{"formula": "FePtCo2Mn8", "sg": "Pm", "xc": "HSE06", "magnetic moment [μB per atom]": 2.72}
{"formula": "WNi3", "sg": "P4/mmm, tetragonal", "xc": "MACE-MPA-0 (machine-learned potential)", "bulk modulus [GPa]": 223}
{"formula": "V2Pd", "sg": "P4/nmm, tetragonal", "xc": "revTPSS", "formation energy [eV per atom]": -0.19}
{"formula": "Ti2Fe3Pt3", "sg": "Pmmm, orthorhombic", "xc": "MACE-MPA-0 (machine-learned potential)", "shear modulus (Hill average) [GPa]": 91.60, "Young's modulus (Hill average) [GPa]": 238.6, "highest zone-centre vibration of the computed cell [cm⁻¹]": 254.3, "Poisson's ratio (Hill average)": 0.303, "longitudinal speed of sound in a polycrystal [km/s]": 5.063, "transverse speed of sound in a polycrystal [km/s]": 2.694}
{"formula": "D022 NbAl3", "xc": "r2SCAN", "density of states within about 0.4 eV of the Fermi level [states/eV per atom]": 0.157}
{"formula": "Li2Lu2Pd2SiGe", "sg": "R3m", "case": "2 + 2 superlattice", "xc": "PBEsol", "electron effective mass [electron masses]": 0.38}
{"formula": "ZrMnCoPb", "sg": "F-43m, cubic", "xc": "TM", "remark": "not the ground state; doubtful: it includes the strain energy of another functional's geometry", "formation energy [eV per atom]": 0.06}
{"formula": "BaRh3Pb2", "sg": "P6/mmm, hexagonal", "xc": "HSE06", "calculated band gap [eV]": 0.00}
{"formula": "ordered MgSe0.5S0.5", "sg": "Pca21, orthorhombic", "case": "2 + 2 superlattice", "xc": "TASK", "electron effective mass [electron masses]": 0.29}
{"formula": "YLuCr2O8", "sg": "I-4m2, tetragonal", "case": "1 + 1 superlattice", "xc": "PBEsol", "magnetic moment [μB per atom]": 0.17}
{"formula": "SnAt2", "case": "sheet, two layers, parallel, At over At", "xc": "sX-LDA", "electron affinity [eV]": 4.15}
{"formula": "Hf2AuAl", "sg": "I4/mmm", "xc": "SOGGA", "density of states within about 0.4 eV of the Fermi level [states/eV per atom]": 0.812}
{"formula": "FeRuPt", "sg": "I4mm", "xc": "PBEsol", "remark": "not the ground state", "formation energy [eV per atom]": -0.01}
{"formula": "BaZnBiH", "sg": "P3m1", "xc": "PET-OMAD-S+D3(BJ) (machine-learned potential)", "formation energy [eV per atom]": -0.61}
{"formula": "Au3PdIn", "sg": "P3m1", "xc": "r²SCAN-L", "density of states within about 0.4 eV of the Fermi level [states/eV per atom]": 0.339}
{"formula": "Ba2Cu2BiAs", "sg": "P-6m2", "case": "1 + 1 superlattice", "xc": "PET-MAD-S 1.6 (machine-learned potential)", "shear modulus (Hill average) [GPa]": 27.41, "Young's modulus (Hill average) [GPa]": 69.60, "highest zone-centre vibration of the computed cell [cm⁻¹]": 179.5, "Poisson's ratio (Hill average)": 0.270, "longitudinal speed of sound in a polycrystal [km/s]": 3.584, "transverse speed of sound in a polycrystal [km/s]": 2.013}